First-principles data

With phonons at Γ and the response to a field (r²SCAN+rVV10), we obtain for ordered Cd0.5Zn0.5Sb (Pca21) (temperature: 600, bands: hse06, carriers: electrons, doping: 19) an ε_static as supplied to AMSET of 30.5 and an effective polar optical phonon energy of 9 meV.

Calculations on ScSbS3 (R3m) with vdW-DF-cx yield a magnetic moment per atom of 0.0 μB/atom.

With r²SCAN+rVV10, from the optical spectrum, we obtain for AlCdCuAgSe4 (I-4) a Drude plasma energy ħω_p of 2.34 eV.

Calculations on Cu3CaO4 (Pm-3n) with r²SCANh yield a calculated smallest valence-to-conduction band separation at the same k-point of 2.00 eV, a crystal density of 5.77 g cm⁻³ and an energy relative to the most stable decomposition products of -8 meV/atom.

With Boltzmann equation in r²SCAN+U, we obtain for Ni4MgO8 (R-3m) a coherence fraction κC/κL at 300 K (r2SCAN+U, BTE) of 1.08 % and a r2SCAN+U BTE mode-averaged phonon linewidth normalized by frequency at 300 K of 0.64 %.

With DD-r²SCANH, we obtain for AlSi2P (R3m) an offset of the lowest direct gap above the band gap computed with DD-r²SCANH of 0.87 eV.

Calculations on a (010) slab of Nb2SiTe4 (P-1) with r²SCAN+rVV10 yield an E_surf of 0.2 J m⁻².

With r2SCAN meta-GGA, we obtain for a (111) slab of Ru4Nb2ScEr (P4/mmm) an E_surf of 2.4 J m⁻².

Calculations on YTc2 (P63/mmc) with r2SCAN meta-GGA yield an enthalpy of formation of -0.2 eV atom⁻¹.

Calculations on a (302) slab of PtGeTe (P213) with r²SCAN+rVV10 yield an E_surf of 1.3 J m⁻².

Calculations on V3Nb6O11 (P-3m1) with r²SCAN+U yield a G of 65 GPa and an elastic modulus (E) of 160 GPa.

With r2SCAN meta-GGA, we obtain for NaIn2GaF6 (Fm-3m) a magnetic moment per atom of 0.0 μB/atom.

With HSE06+D3, we obtain for AlAgGe2P4 (I-4) a magnetic moment per atom of 0.0 μB/atom.

Calculations on HBO2 (Cc) with TASK yield an excess of the minimum direct energy gap over Eg (DFT, TASK functional) of 0.45 eV.

With r2SCAN meta-GGA, we obtain for ordered YGa0.5Al2.5 (Cmcm) (spin-orbit: if heavy) a r2SCAN resistivity of a square wire of width 8 nm at 300 K, including any spin-orbit correction of 31.4 uOhm cm.

Calculations on Al2GaTlAs4 (P-421m) with HSE06 hybrid DFT yield a calculated smallest valence-to-conduction band separation at the same k-point of 1.03 eV.

Calculations on SnHfO4 (P2/c) (temperature: 300, grain: 20) with Boltzmann equation in r²SCAN yield a directionally averaged lattice thermal conductivity κL at 300 K from the r2SCAN phonon BTE of 16.65 W m-1 K-1, a κ_lat along the lowest-conductivity axis (T = 300 K, BTE, r²SCAN) of 13.14 W m-1 K-1, a max-to-min anisotropy ratio of the phonon thermal conductivity at 300 K from r²SCAN BTE calculations of 1.46, an average phonon broadening relative to mode frequency at 300 K from the BTE with the r2SCAN functional of 1.07 %, a fraction of the phonon thermal conductivity carried by interband tunneling at 300 K (r2SCAN BTE) of 1.84 % and an average lattice thermal conductivity at 300 K for a grain size of 20 nm (r2SCAN) of 5.4 W m-1 K-1.

Calculations on TaZn3 (Pm-3m) (spin-orbit: if heavy) with the bands' velocities (r²SCAN, with PBEsol's spin-orbit correction) yield a Drude plasma frequency from r2SCAN, SOC-corrected where applicable of 4.74 eV.

With r2SCAN meta-GGA, we obtain for YAsSe (Cmce) a calculated band gap of 0.0 eV.

Calculations on HfTaNb2 (Fm-3m) with PBEsol with the coupling to phonons yield a Sommerfeld coefficient of 55.29 mJ/(mol K²).

Calculations on SiTeS (P21/c) with optB86b-vdW yield a crystal density of 3.62 g cm⁻³ and an energy relative to the most stable decomposition products of 36 meV/atom.

Calculations on manganese tetraboride (MnB4) (Pnnm) with r2SCAN meta-GGA yield a magnetic moment per atom of 0.0 μB/atom.

With BSE on r²SCAN, we obtain for tetrafluorophosphorane (PHF4) (Cmcm) a P K-edge XLD of 1.59 Mb and an energy of the first P K-edge peak below the conduction band minimum (BSE) of 6.5 eV.

With r²SCAN+U, we obtain for beryllium chromite (BeCr2O4) (Fd-3m) a V/N of 9 Å3/atom.